amorphous In-Ga-Zn-O (In:Ga:Zn = 1:1:2), Ga atom (neighbours O at 1.80, 1.81, 1.86 and 1.94 Å; nearest metal Zn at 3.16 Å; 2.41 Å from the defect) at interstitial H (charge +1; as a hydroxyl; nearest metals Ga at 2.4 Å, Zn at 2.5 Å, Zn at 2.6 Å, Zn at 2.8 Å and Ga at 2.9 Å) | LAK on r2SCAN geometries (remark: such values missed their lab check; a learned potential made the glass) | nuclear quadrupole coupling constant C_Q of ⁷¹Ga: -22.4 MHz | quadrupole asymmetry parameter η: 0.72
magnesium- and zirconium-codoped wurtzite GaN, with 16.7% and 16.7% of cation sites occupied, respectively, zero stress, one Ga32Mg8Zr8N48 special quasirandom structure (SQS) | HSE06 (remark: not checked against measurements) | a-axis lattice parameter: 3.293 Å | c: 5.213 Å
tantalum disilicide in P6_222, No. 180, Ti_Si, chemical potentials bounded by the elemental phases or spontaneous vacancy formation, competing compounds not considered | PBEsol on r2SCAN geometries (remark: not checked against measurements) | defect formation energy of dissolved Ti, Ta-rich chemical potentials, bulk Ti reference: 0.23 eV | defect formation energy of dissolved Ti, Si-rich chemical potentials, bulk Ti reference: 1.10 eV
ZnInGaO4 in R3m, interstitial F | HSE06 (remark: a lower state may be missing; a further charge may be stable; this method missed its lab check) | highest stable defect charge state: 1 e | lower end of the stable charge-state range: -1 e
wurtzite beryllia, P_O, neutral spin-1/2 center, direction-averaged | PBEsol (partly with r2SCAN force constants) + T-matrix and Boltzmann transport (remark: the same calculation in r2SCAN missed its lab check; leaves out scattering by the defect's spin or reorientation; the change in the bonds probably reaches beyond the atoms calculated; from a small supercell, whose images affect the defect strongly; rough, as an atom is too loosely held to be harmonic) | κph (T = 300 K, n_def = 1 × 10¹⁷ cm⁻³): 370 W/(m·K) | kL (300 K, defect conc. 1e18 cm⁻³): 360 W/(m·K) | κL at 300 K with 1 × 10¹⁹ defects/cm³: 295 W/(m·K) | lattice thermal conductivity κL (300 K, 1e20 defects/cm³): 124 W/(m·K) | lattice thermal conductivity at 300 K for a defect concentration of 1 × 10²¹ cm⁻³: 23.8 W/(m·K)
bare (110) face of NiAl, C atom (bonded to O and Co, and to Ni of the surface) of intact adsorbed Co(CO)3(NO), adsorbed at a surface density of 1.08 × 10¹⁴ per cm² | RPBE ΔSCF on r2SCAN+rVV10 geometries (remark: its lab check passed, but had no case like this) | C 1s core-level binding energy relative to EF (calibrated against one experimental peak): 285.65 eV
Al(CH3CH(CH2)CH3)Cl2 adsorbed on Al/Co-terminated CoAl(110) | optB88-vdW//rev-vdW-DF2 (remark: the same calculation in rev-vdW-DF2 missed its lab check; some starts fell apart, so it may be short-lived) | E_ads (negative if bound): -2.06 eV | formation energy taking Al(s), CH4(g), HCl(g) and H2(g) as the reference states: -1.92 eV
single O2 molecule in an interstitial position in amorphous 1:5 In-Ga oxide, site next to a void, relaxing at q = 0 to triplet O2 with no O–metal bonds | r2SCAN (remark: a learned potential made the glass; not checked against measurements, and a related check on crystals missed; one site in one model; includes a lasting rearrangement of the glass) | effective correlation energy U: 0.30 eV